Relaxed structures from a DFT study of an adatom of Ni on free-standing monolayer MoS2 (2H) under 2% biaxial tension

They can include metastable forms and reference structures, such as a clean host or a free molecule. Learned potentials proposed many of the starting structures, and made any amorphous part.

A slab (Mo36NiS72, charge +2, net moment 2 μB), relaxed in r2SCAN+rVV10:
109
Lattice="19.4144 0 0 -9.7072 16.8134 0 0 0 19" pbc="T T F"
S 0.001 1.869 7.446
S 3.234 1.867 7.434
S 6.467 1.87 7.414
S 9.704 1.87 7.404
S 12.94 1.87 7.409
S 16.171 1.869 7.42
S -1.622 4.668 7.413
S 1.622 4.661 7.421
S 4.854 4.665 7.414
S 8.087 4.668 7.404
S 11.321 4.669 7.401
S 14.556 4.669 7.405
S -3.237 7.472 7.398
S 0.003 7.467 7.405
S 3.239 7.47 7.406
S 6.472 7.469 7.405
S 9.705 7.469 7.401
S 12.94 7.47 7.398
S -4.854 10.273 7.398
S -1.616 10.275 7.399
S 1.623 10.276 7.403
S 4.858 10.275 7.407
S 8.09 10.271 7.409
S 11.322 10.27 7.405
S -6.475 13.074 7.412
S -3.239 13.081 7.404
S 0.004 13.08 7.403
S 3.248 13.083 7.411
S 6.485 13.08 7.425
S 9.705 13.069 7.42
S -8.088 15.879 7.446
S -4.859 15.886 7.421
S -1.619 15.882 7.406
S 1.621 15.882 7.406
S 4.863 15.889 7.425
S 8.095 15.882 7.454
Mo 6.476 0.001 8.948
Mo 9.708 0.002 8.94
Mo 12.938 0.005 8.947
Mo 8.09 2.803 8.943
Mo 11.32 2.805 8.94
Mo -0.001 5.605 8.947
Mo 3.24 5.607 8.948
Mo 6.473 5.604 8.943
Mo 9.705 5.603 8.937
Mo 12.937 5.605 8.936
Mo 16.171 5.61 8.939
Mo -1.619 8.407 8.934
Mo 1.62 8.407 8.938
Mo 4.856 8.405 8.94
Mo 8.09 8.401 8.94
Mo 11.324 8.401 8.936
Mo 14.559 8.405 8.932
Mo -3.236 11.207 8.934
Mo 0.002 11.21 8.935
Mo 3.24 11.21 8.941
Mo 6.474 11.202 8.948
Mo 12.945 11.199 8.939
Mo -4.854 14.009 8.947
Mo -1.616 14.012 8.938
Mo 1.621 14.014 8.94
Mo 0.008 0.004 8.957
Mo 3.246 0.005 8.976
Mo 16.17 0.025 8.974
Mo 1.628 2.808 8.976
Mo 4.857 2.804 8.96
Mo 14.551 2.808 8.95
Mo 17.773 2.813 8.961
Mo 9.708 11.196 8.951
Mo 4.861 14.015 8.955
Mo 8.107 13.991 8.974
Mo 11.323 13.985 8.961
S -0.025 1.935 10.534
S 3.25 1.876 10.503
S 6.482 1.869 10.485
S 9.707 1.869 10.476
S 12.93 1.874 10.481
S 16.156 1.891 10.499
S -1.633 4.692 10.482
S 1.624 4.691 10.489
S 4.86 4.678 10.485
S 8.092 4.671 10.476
S 11.321 4.673 10.473
S 14.55 4.682 10.477
S -3.24 7.479 10.47
S -0.002 7.478 10.474
S 3.238 7.479 10.477
S 6.473 7.471 10.476
S 9.708 7.467 10.473
S 12.942 7.471 10.47
S -4.85 10.268 10.47
S -1.617 10.275 10.468
S 1.618 10.276 10.472
S 4.853 10.27 10.478
S 8.089 10.26 10.482
S 11.331 10.259 10.477
S 9.716 13.045 10.499
S -6.46 13.052 10.482
S -3.231 13.072 10.473
S 0.002 13.076 10.471
S 3.235 13.076 10.479
S 6.468 13.059 10.489
S -8.044 15.824 10.534
S -4.832 15.873 10.488
S -1.611 15.877 10.476
S 1.613 15.88 10.477
S 4.837 15.885 10.489
S 8.062 15.863 10.533
Ni 0.036 0.02 11.602

A slab (Mo36NiS72, charge +2, net moment 2 μB), relaxed in r2SCAN+rVV10:
109
Lattice="19.4144 0 0 -9.7072 16.8134 0 0 0 19" pbc="T T F"
S 0.001 1.869 7.446
S 3.234 1.866 7.435
S 6.467 1.87 7.414
S 9.704 1.869 7.404
S 12.94 1.87 7.408
S 16.171 1.869 7.419
S -1.622 4.668 7.412
S 1.622 4.661 7.421
S 4.853 4.664 7.415
S 8.086 4.668 7.404
S 11.32 4.669 7.4
S 14.555 4.668 7.404
S -3.237 7.472 7.397
S 0.003 7.467 7.404
S 3.239 7.469 7.406
S 6.471 7.468 7.404
S 9.704 7.468 7.4
S 12.939 7.47 7.396
S -4.854 10.273 7.397
S -1.616 10.275 7.398
S 1.623 10.275 7.403
S 4.858 10.275 7.406
S 8.09 10.271 7.409
S 11.321 10.27 7.404
S -6.475 13.074 7.412
S -3.239 13.081 7.404
S 0.004 13.08 7.403
S 3.247 13.083 7.411
S 6.485 13.08 7.425
S 9.705 13.069 7.419
S -8.088 15.879 7.446
S -4.859 15.886 7.421
S -1.619 15.882 7.406
S 1.621 15.882 7.406
S 4.864 15.888 7.424
S 8.096 15.882 7.454
Mo 6.476 0.001 8.948
Mo 9.708 0.002 8.94
Mo 12.938 0.004 8.947
Mo 8.09 2.803 8.943
Mo 11.32 2.805 8.939
Mo 14.55 2.808 8.95
Mo -0.002 5.604 8.947
Mo 3.24 5.607 8.949
Mo 6.473 5.603 8.943
Mo 9.705 5.603 8.937
Mo 12.937 5.605 8.935
Mo 16.171 5.61 8.938
Mo -1.619 8.406 8.933
Mo 1.62 8.407 8.938
Mo 4.856 8.405 8.94
Mo 8.09 8.4 8.939
Mo 11.323 8.4 8.935
Mo 14.558 8.405 8.931
Mo -3.236 11.207 8.933
Mo 0.002 11.209 8.935
Mo 3.24 11.209 8.941
Mo 6.474 11.202 8.947
Mo 9.708 11.196 8.95
Mo 12.944 11.198 8.938
Mo -4.854 14.009 8.946
Mo -1.616 14.012 8.938
Mo 1.621 14.014 8.94
Mo 0.007 0.003 8.958
Mo 3.246 0.004 8.977
Mo 16.17 0.024 8.973
Mo 1.627 2.808 8.977
Mo 4.857 2.804 8.96
Mo 17.772 2.812 8.961
Mo 4.861 14.015 8.954
Mo 8.107 13.991 8.974
Mo 11.323 13.984 8.961
S -0.025 1.934 10.534
S 3.249 1.875 10.504
S 6.482 1.869 10.485
S 9.707 1.869 10.476
S 12.93 1.874 10.481
S 16.155 1.891 10.499
S -1.633 4.692 10.482
S 1.624 4.691 10.489
S 4.86 4.678 10.486
S 8.092 4.671 10.476
S 11.322 4.673 10.472
S 14.55 4.682 10.476
S -3.24 7.478 10.469
S -0.002 7.478 10.473
S 3.238 7.479 10.477
S 6.473 7.471 10.476
S 9.708 7.467 10.472
S 12.942 7.471 10.469
S -4.85 10.267 10.469
S -1.618 10.274 10.467
S 1.618 10.276 10.471
S 4.852 10.269 10.478
S 8.089 10.259 10.481
S 11.33 10.259 10.476
S 9.716 13.045 10.499
S -6.46 13.052 10.482
S -3.231 13.071 10.473
S 0.002 13.076 10.471
S 3.235 13.076 10.479
S 6.468 13.059 10.489
S -8.044 15.823 10.534
S -4.832 15.873 10.489
S -1.611 15.877 10.476
S 1.613 15.88 10.477
S 4.837 15.885 10.489
S 8.061 15.863 10.534
Ni 0.035 0.019 11.604

A slab (Mo36NiS72, charge +2), relaxed in r2SCAN+rVV10:
109
Lattice="19.4144 0 0 -9.7072 16.8134 0 0 0 19" pbc="T T F"
S 0.001 1.874 7.507
S 3.24 1.87 7.491
S 6.473 1.871 7.477
S 9.708 1.87 7.47
S 12.942 1.871 7.476
S 16.176 1.87 7.491
S -1.62 4.675 7.483
S 1.622 4.675 7.483
S 4.858 4.67 7.477
S 8.091 4.671 7.471
S 11.325 4.671 7.471
S 14.559 4.67 7.476
S -3.237 7.474 7.47
S 0.001 7.473 7.47
S 3.239 7.474 7.47
S 6.474 7.471 7.471
S 9.708 7.471 7.471
S 12.942 7.471 7.47
S -4.852 10.272 7.47
S -1.617 10.275 7.467
S 1.619 10.274 7.467
S 4.854 10.272 7.47
S 8.092 10.272 7.477
S 11.324 10.272 7.477
S -6.468 13.072 7.483
S -3.234 13.076 7.47
S 0.001 13.077 7.467
S 3.235 13.076 7.47
S 6.47 13.071 7.483
S 9.708 13.073 7.491
S -8.083 15.876 7.507
S -4.847 15.879 7.483
S -1.615 15.88 7.47
S 1.616 15.88 7.47
S 4.848 15.879 7.483
S 8.084 15.876 7.507
Mo 0.001 0 9.011
Mo 3.254 0.003 9.026
Mo 6.482 0.001 9.009
Mo 9.708 0.001 9.004
Mo 12.934 0 9.009
Mo 16.161 0.003 9.025
Mo 1.63 2.816 9.026
Mo 4.859 2.805 9.017
Mo 8.093 2.804 9.007
Mo 11.323 2.804 9.007
Mo 14.557 2.805 9.017
Mo 17.786 2.816 9.026
Mo -3.24 5.612 9.009
Mo 0.001 5.612 9.012
Mo 3.242 5.612 9.009
Mo 6.476 5.606 9.007
Mo 9.708 5.604 9.006
Mo 12.941 5.606 9.007
Mo -4.853 8.406 9.004
Mo -1.617 8.409 9.003
Mo 1.619 8.409 9.004
Mo 4.855 8.406 9.005
Mo 8.091 8.403 9.007
Mo 11.326 8.403 9.007
Mo -6.466 11.2 9.009
Mo -3.233 11.207 9.003
Mo 0.001 11.209 9.001
Mo 3.235 11.207 9.003
Mo 6.468 11.2 9.009
Mo 9.708 11.203 9.017
Mo -4.846 14.007 9.012
Mo -1.614 14.01 9.003
Mo 1.616 14.01 9.003
Mo 4.848 14.007 9.012
Mo 8.084 13.994 9.026
Mo 11.333 13.994 9.026
S 6.483 1.869 10.545
S 9.708 1.868 10.541
S 12.933 1.87 10.544
S -1.625 4.693 10.546
S 1.627 4.693 10.546
S 4.861 4.678 10.545
S 8.093 4.672 10.542
S 11.323 4.672 10.541
S 14.555 4.678 10.544
S -3.237 7.48 10.54
S 0.001 7.483 10.541
S 3.238 7.48 10.541
S 6.473 7.472 10.542
S 9.708 7.469 10.542
S 12.944 7.472 10.541
S -4.847 10.269 10.54
S -1.615 10.276 10.537
S 1.617 10.276 10.537
S 4.849 10.269 10.54
S 8.087 10.265 10.544
S 11.33 10.265 10.544
S -6.455 13.058 10.546
S -3.226 13.072 10.541
S 0.001 13.075 10.537
S 3.228 13.072 10.541
S 6.457 13.058 10.546
S -4.829 15.875 10.546
S -1.609 15.877 10.54
S 1.611 15.877 10.54
S 4.83 15.875 10.546
S 0 1.915 10.587
S 3.249 1.875 10.554
S 16.166 1.875 10.553
S 9.708 13.062 10.554
S -8.048 15.855 10.587
S 8.049 15.855 10.587
Ni 0 -0.001 11.533

A slab (Mo36NiS72), relaxed in r2SCAN+rVV10:
109
Lattice="19.4144 0 0 -9.7072 16.8134 0 0 0 19" pbc="T T F"
S 0 1.87 7.511
S 3.239 1.869 7.501
S 6.471 1.869 7.494
S 9.708 1.869 7.491
S 12.944 1.869 7.494
S 16.177 1.869 7.502
S -1.619 4.67 7.495
S 1.62 4.67 7.495
S 4.855 4.669 7.494
S 8.09 4.67 7.491
S 11.325 4.67 7.491
S 14.561 4.669 7.494
S -3.235 7.473 7.489
S 0.001 7.471 7.49
S 3.237 7.473 7.489
S 6.473 7.472 7.49
S 9.708 7.472 7.491
S 12.943 7.472 7.491
S -4.853 10.274 7.489
S -1.617 10.274 7.488
S 1.618 10.275 7.488
S 4.854 10.274 7.489
S 8.091 10.275 7.494
S 11.324 10.274 7.494
S -6.471 13.075 7.494
S -3.236 13.077 7.49
S 0.001 13.077 7.488
S 3.237 13.078 7.49
S 6.472 13.075 7.494
S 9.708 13.074 7.501
S -8.087 15.878 7.51
S -4.852 15.88 7.494
S -1.616 15.879 7.489
S 1.618 15.879 7.489
S 4.853 15.88 7.495
S 8.089 15.878 7.51
Mo 0.001 0 9.013
Mo 3.249 0.007 9.039
Mo 6.476 -0.001 9.028
Mo 9.708 -0.001 9.026
Mo 12.939 -0.001 9.028
Mo 16.167 0.007 9.039
Mo 1.631 2.809 9.039
Mo 4.858 2.804 9.035
Mo 8.091 2.802 9.028
Mo 11.324 2.802 9.028
Mo 14.558 2.804 9.035
Mo 17.784 2.809 9.04
Mo -3.237 5.608 9.029
Mo 0.001 5.606 9.031
Mo 3.238 5.608 9.028
Mo 6.473 5.605 9.028
Mo 9.708 5.604 9.027
Mo 12.943 5.605 9.028
Mo -4.853 8.407 9.026
Mo -1.617 8.408 9.025
Mo 1.618 8.408 9.025
Mo 4.854 8.407 9.026
Mo 8.09 8.405 9.028
Mo 11.326 8.405 9.028
Mo -6.468 11.205 9.028
Mo -3.234 11.208 9.025
Mo 0.001 11.209 9.024
Mo 3.235 11.208 9.025
Mo 6.469 11.205 9.028
Mo 9.708 11.204 9.035
Mo -4.851 14.01 9.03
Mo -1.616 14.01 9.025
Mo 1.617 14.01 9.025
Mo 4.853 14.01 9.03
Mo 8.09 13.996 9.039
Mo 11.325 13.996 9.039
S 0.001 1.916 10.623
S 3.244 1.872 10.575
S 6.478 1.867 10.566
S 9.708 1.867 10.563
S 12.938 1.867 10.566
S 16.171 1.872 10.575
S -1.622 4.681 10.568
S 1.623 4.681 10.568
S 4.857 4.675 10.566
S 8.091 4.671 10.564
S 11.325 4.671 10.564
S 14.559 4.675 10.566
S -3.235 7.476 10.563
S 0.001 7.476 10.562
S 3.236 7.476 10.563
S 6.471 7.473 10.563
S 9.708 7.471 10.564
S 12.944 7.473 10.563
S -4.849 10.273 10.562
S -1.616 10.275 10.561
S 1.617 10.275 10.561
S 4.851 10.272 10.563
S 8.087 10.27 10.566
S 11.329 10.27 10.566
S -6.463 13.067 10.567
S -3.232 13.075 10.562
S 0.001 13.076 10.561
S 3.233 13.075 10.562
S 6.465 13.067 10.568
S 9.708 13.068 10.574
S -8.047 15.854 10.623
S -4.841 15.877 10.567
S -1.614 15.877 10.562
S 1.615 15.877 10.563
S 4.842 15.878 10.568
S 8.048 15.854 10.623
Ni -9.706 16.811 11.512

A slab (Mo36NiS72), relaxed in r2SCAN+rVV10:
109
Lattice="19.4144 0 0 -9.7072 16.8134 0 0 0 19" pbc="T T F"
S 3.233 1.863 7.689
S 6.471 1.864 7.661
S 9.709 1.864 7.661
S 12.947 1.863 7.689
S -1.617 4.649 7.722
S 1.613 4.669 7.689
S 4.852 4.669 7.661
S 8.09 4.668 7.653
S 11.328 4.669 7.661
S 14.567 4.669 7.689
S -3.232 7.464 7.678
S -0.003 7.464 7.678
S 3.232 7.474 7.661
S 6.471 7.473 7.653
S 9.709 7.473 7.653
S 12.947 7.474 7.661
S -4.851 10.276 7.665
S -1.617 10.273 7.667
S 1.617 10.276 7.665
S 4.851 10.277 7.661
S 8.09 10.277 7.661
S 11.329 10.277 7.661
S -6.476 13.084 7.678
S -3.237 13.078 7.667
S 0.002 13.078 7.667
S 3.242 13.084 7.678
S 6.47 13.082 7.689
S 9.71 13.082 7.69
S -8.107 15.889 7.722
S -4.862 15.88 7.678
S -1.617 15.877 7.665
S 1.627 15.88 7.678
S 4.872 15.89 7.722
S -0.014 1.859 7.785
S 16.194 1.859 7.785
S 8.09 15.896 7.785
Mo 6.475 -0.001 9.203
Mo 9.705 -0.002 9.203
Mo 1.647 2.818 9.238
Mo 4.866 2.804 9.205
Mo 8.09 2.802 9.193
Mo 11.314 2.804 9.205
Mo 14.533 2.818 9.238
Mo -3.238 5.613 9.234
Mo 0.003 5.613 9.233
Mo 3.244 5.613 9.204
Mo 6.474 5.605 9.19
Mo 9.706 5.605 9.19
Mo 12.936 5.613 9.205
Mo -4.854 8.409 9.203
Mo -1.617 8.41 9.21
Mo 1.619 8.409 9.203
Mo 4.854 8.406 9.193
Mo 8.09 8.404 9.19
Mo 11.326 8.406 9.193
Mo -6.469 11.207 9.203
Mo -3.234 11.209 9.202
Mo 0 11.209 9.202
Mo 3.234 11.207 9.203
Mo 6.468 11.198 9.205
Mo 9.712 11.197 9.205
Mo -8.082 14.004 9.234
Mo -4.849 14.009 9.21
Mo -1.617 14.01 9.202
Mo 1.615 14.009 9.21
Mo 4.847 14.004 9.234
Mo 8.09 13.978 9.239
Mo -6.462 16.811 9.234
Mo 3.227 16.811 9.234
Mo -1.617 2.832 9.317
Mo -9.681 16.798 9.317
Mo 6.446 16.798 9.317
S 6.483 1.87 10.736
S 9.697 1.87 10.736
S 4.867 4.677 10.734
S 8.09 4.673 10.726
S 11.313 4.677 10.735
S 3.243 7.481 10.736
S 6.474 7.471 10.726
S 9.706 7.471 10.726
S 12.936 7.481 10.736
S -4.852 10.275 10.739
S -1.617 10.28 10.741
S 1.617 10.275 10.739
S 4.85 10.264 10.736
S 8.09 10.26 10.735
S 11.33 10.264 10.736
S -3.23 13.074 10.741
S -0.004 13.074 10.741
S -1.617 15.877 10.739
S 3.277 1.875 10.76
S 12.902 1.875 10.76
S -1.617 4.718 10.799
S 1.645 4.702 10.76
S 14.535 4.702 10.76
S -3.239 7.491 10.751
S 0.005 7.491 10.751
S 6.458 13.037 10.76
S 9.722 13.037 10.76
S -6.457 13.063 10.751
S 3.222 13.063 10.751
S -8.047 15.855 10.799
S -4.834 15.873 10.751
S 1.6 15.873 10.752
S 4.813 15.855 10.799
S 0.125 1.94 10.897
S 16.055 1.94 10.897
S 8.09 15.735 10.897
Ni 17.797 0.934 11.347

A slab (Mo36NiS72, charge +1, net moment 1 μB), relaxed in r2SCAN+rVV10:
109
Lattice="19.4144 0 0 -9.7072 16.8134 0 0 0 19" pbc="T T F"
S 6.475 1.87 7.445
S 9.709 1.87 7.44
S 12.943 1.871 7.445
S -1.622 4.676 7.448
S 1.622 4.675 7.447
S 4.858 4.67 7.444
S 8.091 4.67 7.44
S 11.324 4.671 7.44
S 14.558 4.67 7.445
S -3.238 7.475 7.44
S 0 7.474 7.441
S 3.237 7.474 7.44
S 6.473 7.471 7.44
S 9.707 7.47 7.44
S 12.941 7.472 7.44
S -4.853 10.273 7.441
S -1.618 10.276 7.44
S 1.618 10.275 7.439
S 4.853 10.272 7.441
S 8.091 10.271 7.445
S 11.323 10.272 7.445
S -6.468 13.071 7.449
S -3.234 13.077 7.442
S 0.001 13.077 7.44
S 3.236 13.077 7.442
S 6.469 13.07 7.449
S -4.846 15.879 7.449
S -1.614 15.88 7.441
S 1.617 15.88 7.441
S 4.849 15.88 7.449
S 0.001 1.881 7.465
S 3.242 1.87 7.454
S 16.175 1.871 7.455
S 9.708 13.07 7.455
S -8.077 15.872 7.465
S 8.079 15.872 7.465
Mo 0.001 0 8.971
Mo 3.254 0.004 8.994
Mo 6.481 0.001 8.981
Mo 9.709 0.001 8.978
Mo 12.936 0.001 8.981
Mo 16.163 0.004 8.994
Mo 1.632 2.815 8.992
Mo 4.86 2.805 8.986
Mo 8.093 2.804 8.979
Mo 11.324 2.804 8.979
Mo 14.557 2.806 8.987
Mo 17.785 2.816 8.993
Mo -3.241 5.611 8.98
Mo 0 5.61 8.981
Mo 3.241 5.61 8.979
Mo 6.475 5.605 8.978
Mo 9.708 5.604 8.978
Mo 12.94 5.606 8.979
Mo -4.855 8.406 8.977
Mo -1.619 8.408 8.977
Mo 1.619 8.408 8.977
Mo 4.855 8.405 8.977
Mo 8.09 8.402 8.979
Mo 11.324 8.403 8.979
Mo -3.235 11.208 8.978
Mo 0 11.209 8.977
Mo 3.235 11.207 8.978
Mo 6.468 11.2 8.981
Mo 9.707 11.201 8.987
Mo 12.945 11.201 8.981
Mo -4.848 14.008 8.983
Mo -1.615 14.011 8.978
Mo 1.617 14.011 8.978
Mo 4.85 14.008 8.983
Mo 8.085 13.993 8.994
Mo 11.331 13.993 8.994
S 0.002 1.911 10.54
S 3.249 1.875 10.525
S 6.482 1.87 10.518
S 9.708 1.869 10.515
S 12.935 1.87 10.519
S 16.168 1.876 10.525
S -1.626 4.691 10.519
S 1.626 4.691 10.518
S 4.86 4.677 10.517
S 8.092 4.671 10.515
S 11.323 4.672 10.516
S 14.555 4.678 10.518
S -3.238 7.479 10.515
S 0 7.479 10.515
S 3.238 7.478 10.515
S 6.472 7.471 10.515
S 9.707 7.469 10.516
S 12.942 7.472 10.515
S -4.85 10.27 10.516
S -1.617 10.275 10.514
S 1.617 10.275 10.514
S 4.849 10.269 10.515
S 8.086 10.264 10.518
S 11.328 10.265 10.519
S -6.457 13.059 10.52
S -3.229 13.074 10.517
S 0.001 13.076 10.514
S 3.231 13.074 10.516
S 6.458 13.059 10.52
S 9.707 13.062 10.526
S -8.052 15.858 10.542
S -4.831 15.876 10.52
S -1.61 15.878 10.516
S 1.613 15.878 10.516
S 4.834 15.876 10.52
S 8.055 15.858 10.54
Ni 0 0.001 11.561

A slab (Mo36NiS72, charge +1, net moment 1 μB), relaxed in r2SCAN+rVV10:
109
Lattice="19.4144 0 0 -9.7072 16.8134 0 0 0 19" pbc="T T F"
S 3.235 1.871 7.612
S 6.471 1.866 7.582
S 9.707 1.865 7.581
S 12.945 1.866 7.609
S -1.617 4.644 7.639
S 1.62 4.667 7.612
S 4.853 4.67 7.584
S 8.088 4.669 7.57
S 11.324 4.669 7.577
S 14.563 4.669 7.603
S -3.232 7.463 7.592
S -0.001 7.461 7.596
S 3.235 7.472 7.582
S 6.47 7.471 7.57
S 9.706 7.471 7.566
S 12.945 7.474 7.573
S -4.852 10.275 7.578
S -1.616 10.272 7.583
S 1.619 10.275 7.584
S 4.851 10.276 7.58
S 8.088 10.273 7.576
S 11.327 10.275 7.573
S -6.477 13.084 7.592
S -3.237 13.079 7.583
S 0.005 13.079 7.587
S 3.244 13.084 7.602
S 6.47 13.08 7.609
S 9.708 13.078 7.603
S -8.111 15.892 7.639
S -4.863 15.884 7.596
S -1.617 15.879 7.584
S 1.629 15.883 7.602
S -0.004 1.865 7.696
S 16.188 1.857 7.697
S 4.879 15.893 7.663
S 8.085 15.892 7.696
Mo 6.474 0.001 9.123
Mo 9.704 0.001 9.125
Mo 4.868 2.805 9.129
Mo 8.09 2.804 9.113
Mo 11.313 2.807 9.125
Mo -3.24 5.612 9.147
Mo 3.246 5.614 9.129
Mo 6.476 5.606 9.111
Mo 9.704 5.606 9.106
Mo 12.932 5.615 9.119
Mo -4.856 8.408 9.117
Mo -1.618 8.408 9.126
Mo 1.62 8.408 9.123
Mo 4.856 8.405 9.113
Mo 8.089 8.402 9.106
Mo 11.324 8.405 9.106
Mo -6.471 11.205 9.117
Mo -3.236 11.208 9.117
Mo 0 11.208 9.121
Mo 3.235 11.205 9.124
Mo 6.47 11.195 9.124
Mo 9.711 11.193 9.119
Mo -8.084 14.003 9.147
Mo -4.852 14.009 9.126
Mo -1.618 14.011 9.121
Mo 1.617 14.01 9.133
Mo 3.243 0 9.153
Mo 12.934 0.003 9.16
Mo -1.623 2.824 9.224
Mo 1.659 2.824 9.174
Mo 14.527 2.826 9.162
Mo 0.004 5.609 9.153
Mo 4.851 14 9.16
Mo 8.093 13.968 9.162
Mo -9.69 16.797 9.224
Mo 6.465 16.808 9.247
S 8.092 4.674 10.647
S 6.476 7.471 10.647
S 9.706 7.471 10.642
S 3.286 1.873 10.686
S 6.487 1.87 10.658
S 9.695 1.873 10.657
S 12.896 1.883 10.684
S -1.619 4.715 10.712
S 1.648 4.71 10.685
S 4.872 4.68 10.66
S 11.31 4.682 10.652
S 14.528 4.712 10.677
S -3.242 7.49 10.666
S 0.004 7.49 10.669
S 3.245 7.484 10.658
S 12.934 7.483 10.651
S -4.854 10.274 10.653
S -1.619 10.278 10.657
S 1.616 10.274 10.659
S 4.852 10.261 10.656
S 8.092 10.255 10.652
S 11.329 10.26 10.65
S 6.461 13.028 10.684
S 9.727 13.026 10.677
S -6.459 13.062 10.666
S -3.233 13.073 10.658
S -0.005 13.073 10.661
S 3.222 13.06 10.675
S -8.051 15.854 10.712
S -4.836 15.873 10.669
S -1.619 15.878 10.659
S 1.597 15.875 10.675
S 4.815 15.856 10.718
S 0.089 1.918 10.755
S 16.049 1.952 10.799
S 8.098 15.722 10.8
Ni 17.775 0.919 11.434

A slab (Mo36NiS72, charge +1, net moment 1 μB), relaxed in r2SCAN+rVV10:
109
Lattice="19.4144 0 0 -9.7072 16.8134 0 0 0 19" pbc="T T F"
S 6.472 1.865 7.722
S 9.707 1.865 7.722
S 4.854 4.67 7.723
S 8.09 4.669 7.711
S 11.326 4.67 7.724
S -3.233 7.46 7.746
S -0.002 7.46 7.745
S 3.234 7.474 7.721
S 6.472 7.472 7.711
S 9.708 7.472 7.711
S 12.946 7.474 7.722
S -4.853 10.275 7.727
S -1.618 10.271 7.73
S 1.617 10.275 7.726
S 4.851 10.275 7.721
S 8.09 10.275 7.723
S 11.328 10.276 7.722
S -6.481 13.085 7.746
S -3.239 13.078 7.73
S 0.003 13.078 7.729
S 3.245 13.085 7.745
S -4.865 15.883 7.746
S -1.618 15.878 7.727
S 1.63 15.883 7.745
S 3.232 1.868 7.759
S 12.947 1.868 7.76
S -1.618 4.65 7.799
S 1.616 4.667 7.759
S 14.563 4.666 7.76
S 6.474 13.08 7.759
S 9.706 13.08 7.76
S -8.106 15.889 7.799
S 4.871 15.889 7.799
S -0.017 1.858 7.9
S 16.197 1.857 7.901
S 8.09 15.899 7.9
Mo 6.476 5.607 9.25
Mo 8.09 8.401 9.25
Mo 3.246 0.003 9.307
Mo 6.476 0.001 9.266
Mo 9.703 0.001 9.266
Mo 12.933 0.002 9.307
Mo 1.662 2.827 9.321
Mo 4.872 2.806 9.27
Mo 8.09 2.804 9.254
Mo 11.308 2.806 9.27
Mo 14.518 2.827 9.321
Mo 0.008 5.611 9.307
Mo 3.248 5.617 9.269
Mo 9.703 5.607 9.25
Mo 12.931 5.617 9.27
Mo 16.172 5.611 9.308
Mo -4.857 8.409 9.266
Mo -1.618 8.411 9.275
Mo 1.622 8.409 9.266
Mo 4.856 8.405 9.253
Mo 11.323 8.405 9.254
Mo -6.47 11.204 9.267
Mo -3.236 11.208 9.264
Mo 0 11.208 9.264
Mo 3.235 11.204 9.266
Mo 6.467 11.191 9.269
Mo 9.713 11.191 9.27
Mo -4.85 14.009 9.275
Mo -1.618 14.011 9.264
Mo 1.614 14.008 9.275
Mo 4.851 14 9.307
Mo 8.09 13.96 9.321
Mo 11.328 14 9.308
Mo -1.617 2.869 9.425
Mo -9.649 16.779 9.424
Mo 6.414 16.779 9.425
S 3.296 1.881 10.835
S 6.489 1.872 10.8
S 9.691 1.872 10.8
S 12.884 1.881 10.835
S 1.66 4.715 10.835
S 4.874 4.682 10.798
S 8.09 4.675 10.788
S 11.306 4.681 10.798
S 14.52 4.714 10.836
S -3.243 7.497 10.818
S 0.009 7.497 10.817
S 3.248 7.485 10.8
S 6.476 7.47 10.787
S 9.703 7.47 10.788
S 12.931 7.485 10.8
S -4.853 10.275 10.802
S -1.618 10.281 10.804
S 1.618 10.275 10.802
S 4.849 10.258 10.8
S 8.09 10.251 10.798
S 11.33 10.258 10.8
S 6.454 13.018 10.835
S 9.726 13.019 10.835
S -6.454 13.057 10.818
S -3.23 13.073 10.805
S -0.006 13.073 10.804
S 3.219 13.057 10.817
S -4.828 15.874 10.818
S -1.618 15.878 10.802
S 1.593 15.873 10.817
S -1.617 4.746 10.887
S -8.024 15.841 10.887
S 4.788 15.84 10.886
S 0.167 1.965 10.996
S 16.013 1.964 10.997
S 8.089 15.686 10.996
Ni 17.798 0.933 11.289
